m-HfO₂, Na_Hf, net spin 1 μB at charge 0 and 0 μB at charge -1, in a metastable form at charge 0 / DD-r2SCAN (remark: such values missed their lab check) / effective phonon energy (charge 0, along the 0/-1 configuration coordinate): 29 meV / relaxation energy (charge -1, from the geometry of charge 0): 1.52 eV / Huang Rhys factor (charge -1, from the geometry of charge 0): 41 / effective phonon energy (charge -1, along the 0/-1 configuration coordinate): 33 meV / emission width at 0 K (electron capture at charge 0): 0.57 eV
cubic In₂O₃, Oᵢ, net spin 1 μB at charge +1 and 0 μB at charge 0 / HSE06 (remark: such values missed their lab check) / effective phonon energy (charge +1, along the +1/0 configuration coordinate): 32 meV / relaxation energy (charge 0, from the geometry of charge +1): 1.53 eV / Huang Rhys factor (charge 0, from the geometry of charge +1): 38 / effective phonon energy (charge 0, along the +1/0 configuration coordinate): 38 meV
InGaZnO₄ in P2/m, No. 10, N_O, with its cations ordered, on the O site with 2 Ga + 2 Zn neighbours at a mean 1.99 Å, net spin 2 μB at charge +1 and 1 μB at charge 0, in a metastable form at charge 0 / r2SCAN (remark: one charge is never the lowest (negative U); such values missed their lab check) / effective phonon energy (charge +1, along the +1/0 configuration coordinate): 29 meV / relaxation energy (charge 0, from the geometry of charge +1): 0.60 eV / Huang Rhys factor (charge 0, from the geometry of charge +1): 14 / effective phonon energy (charge 0, along the +1/0 configuration coordinate): 32 meV / emission width at 0 K (electron capture at charge +1): 0.41 eV